Simulation summary

Sc8C2N3(110) surface [C2/m, monoclinic], t_film = 5.5 Å / r2SCAN / specific surface energy: 1.68 J m⁻²
Rh5Sc6Ge(001) surface [Immm, orthorhombic], t_film = 13.7 Å / PET-MAD-S 1.6 (machine-learned potential) / specific surface energy: 1.77 J m⁻²
BaCa2Mg [P4mm], (110) surface, 5.8 Å film / PET-OMat-S (machine-learned potential) / specific surface energy: 0.35 J m⁻²
Mo3RbSe3(0001) surface [P63/m, hexagonal], t_film = 8.9 Å / PET-MAD-S 1.6 (machine-learned potential) / specific surface energy: 0.91 J m⁻²
GaV2Ti2S8(110) surface [Imm2, orthorhombic], t_film = 4.8 Å / PBEsol / specific surface energy: 0.43 J m⁻²
CoZrGe(010) surface [Pnma, orthorhombic], t_film = 7.8 Å / r²SCAN+rVV10 / specific surface energy: 2.54 J m⁻²
Ir5Mo(110) surface [C2/m, monoclinic], t_film = 10.4 Å / rev-vdW-DF2 (remark: doubtful: it includes the strain energy of another functional's geometry) / specific surface energy: 3.56 J m⁻²
CuIr(101) surface [P4/nmm, tetragonal], t_film = 10.1 Å / HSE06 (remark: doubtful: it includes the strain energy of another functional's geometry) / specific surface energy: 2.41 J m⁻²